Simulation summary

LaFe2Ge2 (I4/mmm), +1.6% uniaxial strain along [100]
functional: r2SCAN
c: 10.05 Å
density: 7.611 g/cm³
mean distance to the closest neighbouring atom: 2.502 Å
minimum distance from Fe to its nearest neighbors: 2.321 Å
first-shell Fe bond distance (max.): 2.338 Å
average transverse strain: -0.492 %
experiment: unstrained LaFe2Ge2 (CeAl2Ga2 type, I4/mmm): a = 4.11, c = 10.581 Å

AlAs3Ga3Sb (P3m1)
functional: PBEsol
elastic modulus C44: 30.24 GPa
Poisson's ratio (Voigt–Reuss–Hill average): 0.260
Vickers hardness predicted by an empirical model: 5.512 GPa
isotropic aggregate V_P: 4.740 km s⁻¹
transverse elastic wave velocity in the polycrystal: 2.698 km s⁻¹
Debye temperature from elastic wave velocities: 309.0 K

ZrTiO4 (C2), +3% biaxial strain in the (001) plane, other dimensions held
functional: G0W0+BSE
E_b^exc of the direct-exciton ground state: 0.981 eV
spectral position of the lowest-energy bright exciton: 4.075 eV
refractive index at 589 nm including excitonic effects: 2.234
experiment: ZrTiO4 (Pbcn): refractive index 2.2 (film, at 500 nm)

titanium selenide Ti3Se (Cmcm)
functional: LDA
remark: doubtful: it includes the strain energy of another functional's geometry
formation enthalpy: -0.69 eV atom⁻¹

intermetallic NbTi2Ru (P4/mmm)
functional: PBEsol
elastic modulus C13: 125.6 GPa
elastic modulus C33: 221.1 GPa
elastic modulus C44: 77.39 GPa
orientationally averaged unscreened plasma frequency: 5.520 eV
free-carrier plasma energy in the ab plane: 6.127 eV
c-axis unscreened plasma energy: 4.042 eV

sodium bismuth titanium oxide NaBiTi2O6 (C2/m)
functional: MACE-MPA-0 (machine-learned potential)
formation enthalpy: -2.57 eV atom⁻¹

intermetallic TiNbAu (P4/nmm)
functional: MACE-MPA-0 (machine-learned potential)
remark: without LO-TO splitting
top zone-centre optical mode: 229 1/cm

Cd2Ge2P3Sb (C2)
functional: LDA
remark: doubtful: it includes the strain energy of another functional's geometry
formation enthalpy: -0.02 eV atom⁻¹